DFT results

CH₂CH(CH₂)NH₂(ads) → CH₂CH(CH₂)NH(ads) + H(ads) on Al-terminated NiAl(100) by optB88-vdW//rev-vdW-DF2 (remark: not checked against measurements) -> reaction energy with each species adsorbed separately -0.95 eV
GaF₃(011̄2) surface at its five-coordinated site, ligand transfer F* + SOCl2 → Cl* + SOFCl, which hands Cl to a top Ga atom (originally bonded to 5 F), 2.01 nm² cell by rev-vdW-DF2//r2SCAN+rVV10 (remark: not checked against measurements; the ligand ends on another atom) -> E(separated products) − E(most strongly bound state found) 1.01 eV